Q: What does r²SCAN+DMFT at 600 K give for cubic perovskite BaNbO<sub>3</sub> (Pm-3m, No. 221) (double counting: following, kelvin: 600)?
A: The magnetic-ion contribution to the states at the poorer edge of the DMFT gap (0 if there is no gap or a wide band sets it) is 0.00 %.

Task: estimate the PBEsol+DMFT at 600 K with a fixed double counting result for the Zr-Ni-Zn compound ZrNi<sub>4</sub>Zn (F-43m, No. 216) (double counting: fixed, kelvin: 600).
Answer: magnetic-ion contribution to the states at the poorer edge of the DMFT gap (0 if there is no gap or a wide band sets it) 0.00 %

Task: estimate the r²SCAN+DMFT at 600 K with a fixed double counting result for V2B2C (R-3m) (double counting: fixed, kelvin: 600).
Answer: magnetic-ion contribution to the states at the poorer edge of the DMFT gap (0 if there is no gap or a wide band sets it) 0.00 %